reaction Si2Cl6* → SiCl2SiCl3* + Cl* on Si-terminated Mo3Si(110) precovered with 7.4 Cl per nm², 1.35 nm² cell
functional: rev-vdW-DF2
remark: this method missed its lab check on clean surfaces' barriers; the barrier may be too high, as the path starts above the reactants' lowest state; the layer rearranges into a higher form than its reference, and a lower one may exist; it binds differently on the clean surface; the clean surface's value is doubtful
energy of the transition state less that on the clean surface, both relative to the gas: 2.33 eV

diffusion of the pair of substitutional Si and a vacancy on Ru sites along the Σ3 (112)[1-10] symmetric tilt grain boundary in CsCl-type RuAl
functional: r²SCAN
remark: not checked against measurements; the defect's lowest form includes an antisite, and might come apart
segregation energy from the same defect in bulk RuAl (negative if bound): -1.35 eV

indium zinc oxide (amorphous, 2 In per 1 Zn), O atom (bonded to 2 In and 2 Zn; 2.88 Å from the defect) at an O vacancy holding one H (charge -1; as H on metal; the missing O was bonded to 3 In; nearest metals In at 1.8 Å, In at 2.0 Å, In at 3.0 Å, In at 3.5 Å and Zn at 3.5 Å)
functional: r²SCAN
remark: such values missed their lab check; a learned potential made the glass; it may ionize in a larger cell; metals trap two of the electrons, and in HSE06 such forms are almost never as stable as charge +1; includes a lasting rearrangement of the glass; the sign means little, as η is near 1
quadrupole coupling C_Q of ¹⁷O: -2.33 MHz
field-gradient asymmetry η: 0.94

corundum (Al2O3), Ge_Al center, net spin 0 μB at charge +1 and 1 μB at charge 0
functional: HISS
remark: one charge is never the lowest (negative U); such barriers missed their lab check, and real ones can be far lower
Marcus capture barrier (electron capture at charge +1): 0.02 eV
Marcus capture barrier (hole capture at charge 0): 2.28 eV